Calculated properties

compound, case, functional, remark, energy barrier with respect to the adsorbed state [eV], transition-state energy relative to the separated reactants [eV]
amorphous HfO2 with 6.7 OH/nm², "reaction SiMe3(NEt2) → SiMe3* + NEt2* (with one of the surface's OH pulled off it and onto the Si, so that the unit has no bond to the surface; SiMe3(NEt2) = (diethylamino)trimethylsilane), 1.19 nm² cell", r²SCAN+rVV10, this method missed its lab check on barriers; one patch of a glass that a learned potential made, 1.57, 0.46